Computed values

With scalar-relativistic LDA, we obtain for a two-atom system of uncharged Mg and Sr in free space (lowest state found, referenced to the free atoms) (remark: not checked against measurements) a V(r = 1.8 Å) of 7.679 eV, a V(r = 2 Å) of 4.928 eV, a V(r = 2.2 Å) of 3.328 eV, a V(r = 2.4 Å) of 2.150 eV, a V(r = 2.6 Å) of 1.378 eV and a V(r = 2.8 Å) of 0.698 eV.